Calculated properties

At the MACE-MPA-0 (machine-learned potential) level, fluorite-type CoSi2 in Fm-3m (+1.6% biaxial strain in the (001) plane) (remark: without LO-TO splitting) shows an ω_max(Γ) of 333 1/cm.
At the r²SCAN level, fluorite-type NiSi2 (remark: without LO-TO splitting) shows an ω_max(Γ) of 334 1/cm.